DFT results

When the reaction HCl* → Cl* + H* on Ir(111) precovered with 5.8 O per nm² (1.03 nm² cell) is calculated with r²SCAN+rVV10//rev-vdW-DF2 (remark: the same calculation in rev-vdW-DF2 missed its lab check on clean surfaces' barriers), the reverse activation energy relative to the separately adsorbed products is 0.96 eV and the ΔE$_{TS}$ relative to the clean surface (gas-phase reference for both) is -0.07 eV. We ran PBE0-D3(BJ)/SMD//B3LYP-D4 on Si–O bond rupture in the SiF$_{3}$-OSi(NH$_{2}$)$_{3}$ cluster model of silicon oxynitride on acid hydrolysis by H$_{3}$O⁺ in aqueous medium (explicit solvation by 3 further H2O, 1 mol dm⁻³ etchant, by an associative mechanism) (remark: this method missed its lab check) and found that its relative free energy of the product complex (PC) at 25 °C, with the sum of the isolated reactants set to zero is -28.8 kJ mol⁻¹. We ran DFT (PBEsol) on Ru on Ga's site in zinc-blende GaAs [F-43m] (charge +1) (remark: from a small supercell, whose images affect the defect strongly) and found that its diagonal element of the isotropic on-site force-constant matrix of Ru is 17.1 eV/Å². We ran ωB97X-D3(BJ) on gaseous Ge2 (name: digermanium) and found that its zero-point vibrational energy is 0.021 eV and its harmonic vibrational frequency is 334 1/cm. We ran rev-vdW-DF2 on Pt adatom on Si-terminated PtSi(011) (b < a < c setting) (remark: this method missed its lab check) and found that its formation energy relative to Pt(s) is 0.51 eV. When the reaction SiH(CH3)3* → Si(CH3)3* + H* on Ru(0001) is calculated with harmonic transition-state theory on rev-vdW-DF2 (remark: this method missed its lab check on barriers; it probably has a faster way to split; the saddle is mainly another motion than the bond's breaking), the lg(k$_{fwd}$/s⁻¹) at 200 °C is 11.4, the lg(k$_{fwd}$/s⁻¹) at 300 °C is 11.7, the lg(k$_{fwd}$/s⁻¹) at 400 °C is 11.9, the log₁₀(k_−1/s⁻¹), reverse step, per site with θ = 1 for each reacting adsorbate, T = 300 °C is 0.8 and the log10 of the reaction probability per incident gas molecule at 300 °C is -0.4. We ran RPBE//rev-vdW-DF2 on the reaction MoOF4* + Si* → MoOF3* + SiF* on Mo(110) (remark: this method puts whole depositions too far uphill) and found that its reaction energy with each species adsorbed separately is -1.24 eV. We ran LAK on 6R-CaSi$_{2}$ (r2SCAN lattice parameters and atomic positions) and found that its a-axis ρ₀λ figure of merit in the constant-mean-free-path approximation is 43.2 ×10⁻¹⁶ Ω m², its ρ₀λ product along c (constant mean free path approximation) is 89.9 ×10⁻¹⁶ Ω m² and its resistivity times electron mean free path (same λ for all states, from the directional mean of the conductivity) is 52.2 ×10⁻¹⁶ Ω m². When the gas-phase ion-pair formation e⁻ + SiHEt3 → SiHEt2⁺ + C2H5⁻ + e⁻ is calculated with B2GP-PLYP-D3(BJ)//ωB97X-D3(BJ) (remark: not checked against measurements), the minimum energy thermochemically required for the reaction at 0 K is 10.47 eV. When a Zn atom (bonded to 4 O; 3.19 Å from the defect) (the lower in coupling of 2 such) at an O vacancy holding two H (charge +2; as one H on metal and a hydroxyl; the missing O was bonded to 3 Zn; nearest metals Zn at 1.8 Å, Zn at 2.2 Å, Zn at 2.5 Å, Zn at 3.2 Å and In at 3.7 Å) in InGaZnO$_{4}$ quenched into the amorphous state at 270 K ps⁻¹ is calculated with DFT (r2SCAN) (remark: such values missed their lab check; a learned potential made the glass), the C_Q(⁶⁷Zn) is 16.7 MHz and the electric field gradient asymmetry parameter is 0.78. When TiO$_{2}$ in its rutile form ((110) film strained 50% of the way to the lattice of SnO2, space group Ima2) is calculated with HSE06 on r²SCAN+rVV10 geometries (remark: not checked against measurements), the computed band gap is 3.51 eV. We ran RPBE//rev-vdW-DF2 on chd adsorbed on Si-terminated TiSi(210) (axes b < c < a) (chd: 1,3-cyclohexadiene) (remark: the same calculation in rev-vdW-DF2 missed its lab check) and found that its adsorption energy ΔE$_{ads}$ (exothermic negative) is 0.14 eV and its E$_{f}$ (vs. CH$_{4}$(g), H$_{2}$(g)) is 7.40 eV.